Simulation summary

## ordered In0.75Ga0.25Sb [R3m], neutral In on the Sb site (site 4 of 4), 32-atom host supercell
LAK results
average DOS within approximately ±0.4 eV of the Fermi level: 0.157 states/eV per atom

## C49 HfSi2 [Cmcm]
r2SCAN meta-GGA results
average DOS within approximately ±0.4 eV of the Fermi level: 0.253 states/eV per atom

## Nb4C2PS [P-6m2], B substituting for C, under +2.4% of biaxial strain in the (0001) plane, 1 in 8
r2SCAN meta-GGA results
average DOS within approximately ±0.4 eV of the Fermi level: 0.353 states/eV per atom

## ordered Ta0.25Nb0.75N [P-6m2]
r2SCAN meta-GGA results
average DOS within approximately ±0.4 eV of the Fermi level: 0.173 states/eV per atom